Calculated properties

[r2SCAN] Li₅TaO₅ (110) surface in No. 12, terminated by half a plane of O, with Li beneath, from the bulk band edges: electron affinity = 1.66 eV
[HSE06] BeCN2 in I-42d, P on N's site: transition level above valence band (+4/+2) = 0.70 eV, transition level below conduction band (+4/+2) = 5.10 eV, transition level above valence band (+2/+1) = 1.01 eV, transition level below conduction band (+2/+1) = 4.79 eV, transition level above valence band (+1/0) = 1.43 eV, transition level below conduction band (+1/0) = 4.37 eV
[HSE06] Ag₂Ga₂Te₃Se in No. 5, silicon substitutional on gallium: transition level above valence band (+1/0) = 1.25 eV, transition level below conduction band (+1/0) = 0.01 eV
[r2SCAN with HSE06 band edges] Ba₂MgB₆O₁₂ in No. 148, potassium substitutional on barium, in the growth that favours it most (remark: further charges may be stable): formation energy with Fermi level at valence band top (charge 0) = 1.92 eV, formation energy with Fermi level at valence band top (charge -1) = 3.59 eV
[r2SCAN] L21 Cu₂TiIn (111) surface, Cu-terminated, with Ti beneath: work function = 4.72 eV
[r2SCAN+rVV10] CaAl₆(SO₄)₄(OH)₁₂ in No. 166: layer electron affinity = 2.73 eV, layer thickness between outermost nuclei = 12.92 Å, layer strain when freed = 0.0 %, layer spacing in the crystal = 10.96 Å, shortest contact between layers = 1.91 Å
[HSE06] Cu₂Cd₀.₇₅Mn₀.₂₅SiS₄ in No. 31, random alloy: theoretical band gap = 2.48 eV
[r2SCAN+rVV10] Zn₀.₈₇₅Cd₀.₁₂₅GeAs₂ in No. 122, random alloy: formation energy = -0.20 eV per atom
[r2SCAN+rVV10] Cd₄ZnTe₅ (11-20) surface in No. 160, Cd₄ZnTe₅-terminated, with Cd₄ZnTe₅ beneath, from the bulk band edges: ionization energy = 5.45 eV
[r2SCAN] LaNiGa (001) surface in No. 14, Ni-terminated, with LaGa beneath: tensile surface stress averaged over directions = 0.6 N/m
[r2SCAN+rVV10 with HSE06 band edges] Ba3TiS5 in I4/mcm, Ta on Ti's site, in the growth that favours it most (remark: further charges may be stable): formation energy with Fermi level in mid gap = -0.01 eV
[r2SCAN] melilite-type Sr₂ZnGe₂O₇, neutral zinc vacancy, Zn-rich: change of net moment = 0.0 μB